{"formula": "Cs2AcNp3O12", "sg": "C2/m", "xc": "DFT-r2SCAN", "ΔEf [eV atom⁻¹]": -2.98}
{"formula": "Y4AgIn3", "sg": "P4/mmm", "xc": "DFT-r2SCAN", "ΔEf [eV atom⁻¹]": -0.54}